First-principles data

* reaction H2* → 2 H* on Ru(0001) precovered with 1.9 dmpd per nm², 1.59 nm² cell, dmpd: 2,4-dimethylpentadienyl: RPBE//rev-vdW-DF2 (remark: not checked against measurements; an adsorbed state may be short-lived) energy of reaction with all species adsorbed separately -0.65 eV
* SiO* → O* + Si* on Mo(110): r²SCAN+rVV10//rev-vdW-DF2 (remark: not checked against measurements) energy of reaction with all species adsorbed separately -1.07 eV